Calculated properties

| Formula | Case | Theory | Remark | Result |
|---|---|---|---|---|
| a free-standing (-101) film of 8 cation layers cut from monoclinic (P21/c) ZrO2 | with 4 H2O taken up on each face per 35 Å² cell | one-shot HSE06 on r2SCAN+rVV10 orbitals and geometries | this method missed its lab check; some molecules are loosely bound and turn easily; sensitive to the arrangement of H; the k-mesh can miss a band edge | ionization energy from the bulk VBM averaged over both surfaces 6.99 eV |
| a free-standing (111) film of 2 cation layers cut from polar orthorhombic (Pca21) HfO2 | polar axis c, bare | r2SCAN+rVV10 | the same calculation in HSE06 missed its lab check; the k-mesh can miss a band edge | depth of the bulk valence band maximum below the vacuum level of the positive polar face 6.92 eV; E_vac − E_VBM(bulk) at the negative polar surface 7.74 eV |
| a free-standing (-111) film of 3 cation layers cut from monoclinic (P21/c) Hf0.5Zr0.5O2 | Hf and Zr in alternate planes, with 4 × (O replaced by 2 F) on each face per 44 Å² cell | r2SCAN+rVV10 | not checked against measurements; the k-mesh can miss a band edge | two-surface average ionization energy (IE) 9.98 eV; mean of the top- and bottom-surface EAs 5.10 eV; calculated energy band gap (counting any surface states) 4.88 eV |